Simulation summary

| Compound | Symmetry | Method | Result |
|---|---|---|---|
| Ti2VCoIr2Al2 | P-4m2 | r2SCAN | DOS at the Fermi level (SOC included) 0.15 per eV per atom; binding energy per atom relative to free atoms (SOC included) 5.69 eV per atom |
| Bi3SnAu4Ba2 | P-4m2, tetragonal | r2SCAN+rVV10 | DOS at the Fermi level (SOC included) 0.32 per eV per atom |